DFT results

r²SCAN+rVV10 predicts that the (1 1 0) facet of Cu2HgGeTeSe3 (space group Cm) (outermost layer Hg, subsurface Te and, on the other side, outermost layer Se, subsurface Cu) has an average surface energy of 0.58 J m⁻² and a mean tensile surface stress averaged over in-plane directions of 0.9 N/m.
r2SCAN meta-GGA gives the (1 0 0) facet of GeSi64 (space group P-43m) (outermost layer 8 Si, subsurface 8 Si, 8 Si, 8 Si, 8 Si, 8 Si and 8 Si and, on the other side, outermost layer GeSi8, subsurface 8 Si) an average surface energy of 1.26 J m⁻² and a mean tensile surface stress averaged over in-plane directions of 1.0 N/m.
r2SCAN meta-GGA predicts that the (1 1 0) facet of Ba4Nb14O23 (space group Cmmm) (outermost layer O, subsurface O, Ba and NbO and, on the other side, outermost layer O, subsurface NbO and NbO) has an average surface energy of 1.18 J m⁻² and a mean tensile surface stress averaged over in-plane directions of 0.8 N/m.
r2SCAN meta-GGA gives the (0 0 1) facet of CdSnGeAsP (space group P1) (outermost layer a half layer of Cd, subsurface SnAs and, on the other side, outermost layer a half layer of Cd, subsurface GeP) an average surface energy of 0.57 J m⁻² and a mean tensile surface stress averaged over in-plane directions of -0.3 N/m.
r2SCAN meta-GGA gives the (10-12) surface of SmAuSn (space group P63mc) (ending in Au over Sn and, on the other side, ending in Sn over Sm2Au) an average surface energy of 1.05 J m⁻² and a mean tensile surface stress averaged over in-plane directions of 1.1 N/m.
r2SCAN meta-GGA gives the (0001) facet of BaGaGe (space group P63/mmc) (outermost layer Ba, subsurface Ga and, on the other side, outermost layer Ga, subsurface Ge) an average surface energy of 0.84 J m⁻² and a mean tensile surface stress averaged over in-plane directions of 0.4 N/m.
r2SCAN meta-GGA predicts that the (001) surface of YRhPtSi2 (space group P4/nmm) (ending in Y over Si and, on the other side, ending in Pt over 2 Si) has an average surface energy of 1.94 J m⁻² and a mean tensile surface stress averaged over in-plane directions of 1.6 N/m.
r2SCAN meta-GGA predicts that the (011) surface of Y3Ir2PdIn2Sn (space group Amm2) (ending in YPdIn over Sn and, on the other side, ending in In over Ir) has an average surface energy of 1.28 J m⁻² and a mean tensile surface stress averaged over in-plane directions of 1.0 N/m.
r2SCAN meta-GGA predicts that the (1 0 0) facet of Ca2Au2Pb (space group P4/mbm) (outermost layer Pb, subsurface Au and, on the other side, outermost layer Au, subsurface Ca) has an average surface energy of 0.82 J m⁻² and a mean tensile surface stress averaged over in-plane directions of 1.1 N/m.
r2SCAN meta-GGA predicts that the (11-20) facet of Y3Mg3Ir2Ag (space group P-62m) (outermost layer a half layer of Mg, subsurface 2 Y and, on the other side, outermost layer a half layer of Mg, subsurface 2 Mg) has an average surface energy of 1.13 J m⁻² and a mean tensile surface stress averaged over in-plane directions of 1.6 N/m.
r2SCAN meta-GGA gives the (0 0 1) facet of ThIr2Si2 (space group P4/nmm) (outermost layer Th, subsurface Ir and, on the other side, outermost layer Si, subsurface 2 Ir) an average surface energy of 1.88 J m⁻² and a mean tensile surface stress averaged over in-plane directions of 1.5 N/m.
r2SCAN meta-GGA predicts that the (010) surface of HgCd2O3 (space group Imm2) (ending in HgO over CdO and, on the other side, ending in CdO over CdO) has an average surface energy of 0.61 J m⁻² and a mean tensile surface stress averaged over in-plane directions of -0.5 N/m.
r2SCAN meta-GGA gives the (10-11) surface of ScRh3Si7 (space group R-3c) (ending in RhSi over Sc and, on the other side, ending in Si over Si, RhSi and Si) an average surface energy of 1.64 J m⁻² and a mean tensile surface stress averaged over in-plane directions of 1.4 N/m.
r2SCAN meta-GGA gives the (1 0 0) facet of Ru2FeAl (space group Fm-3m) (outermost layer 2 Ru, subsurface FeAl and, on the other side, outermost layer FeAl, subsurface 2 Ru) an average surface energy of 2.94 J m⁻² and a mean tensile surface stress averaged over in-plane directions of 1.0 N/m.
r2SCAN meta-GGA gives the (11-20) surface of SrSc3(BO3)4 (space group R32) (ending in O over 2 O and Sc and, on the other side, ending in 4 O over 2 Sc) an average surface energy of 1.15 J m⁻² and a mean tensile surface stress averaged over in-plane directions of 0.5 N/m.
r²SCAN+rVV10 gives the (0 0 1) facet of La3BiAsO (space group P21/m) (outermost layer O, subsurface La and, on the other side, outermost layer Bi, subsurface La) an average surface energy of 0.75 J m⁻² and a mean tensile surface stress averaged over in-plane directions of 0.6 N/m.
r2SCAN meta-GGA predicts that the (011) surface of Y7Pd2Se2 (space group Imm2) (ending in Y over Y and Se) has an average surface energy of 0.81 J m⁻² and a mean tensile surface stress averaged over in-plane directions of 1.2 N/m.
r2SCAN meta-GGA predicts that the (1 0 0) facet of Y3Ru4Ge13 (space group Pm-3n) (outermost layer Y2Ge5, subsurface 2 Ge and, on the other side, outermost layer 2 Ge, subsurface 2 Ge and YRu4) has an average surface energy of 1.25 J m⁻² and a mean tensile surface stress averaged over in-plane directions of 0.9 N/m.
r2SCAN meta-GGA gives the (0 0 1) facet of Sr2Pt3AuSi4 (space group P-4m2) (outermost layer a half layer of Sr, subsurface Pt and, on the other side, outermost layer a half layer of Sr, subsurface Si) an average surface energy of 1.21 J m⁻² and a mean tensile surface stress averaged over in-plane directions of 0.0 N/m.
r2SCAN meta-GGA predicts that the (1 0 1) facet of LaRhGe3 (space group I4mm) (outermost layer a half layer of La, subsurface Ge) has an average surface energy of 1.18 J m⁻² and a mean tensile surface stress averaged over in-plane directions of 1.6 N/m.
r2SCAN meta-GGA gives the (01-12) facet of shandite-type Ni3Sn2S2 (outermost layer NiSn2, subsurface S and, on the other side, outermost layer S, subsurface 2 Ni) an average surface energy of 0.79 J m⁻² and a mean tensile surface stress averaged over in-plane directions of 1.4 N/m.
r2SCAN meta-GGA predicts that the (101) surface of BaNi2P4 (space group I4/mmm) (ending in Ba over NiP and, on the other side, ending in NiP over 2 P) has an average surface energy of 0.97 J m⁻² and a mean tensile surface stress averaged over in-plane directions of 0.3 N/m.
r2SCAN meta-GGA gives the (101) surface of Ag2GaAlS4 (space group I-4) (ending in S over Ga and, on the other side, ending in Ag over S, Ag, S and Al) an average surface energy of 0.47 J m⁻², a filled surface-state position with respect to the VB maximum of 0.13 eV and a mean tensile surface stress averaged over in-plane directions of -0.1 N/m.
r2SCAN meta-GGA gives the (0001) facet of 3R-AgRhO2 (outermost layer Ag, subsurface O and, on the other side, outermost layer O, subsurface Rh) an average surface energy of 1.15 J m⁻² and a mean tensile surface stress averaged over in-plane directions of 1.8 N/m.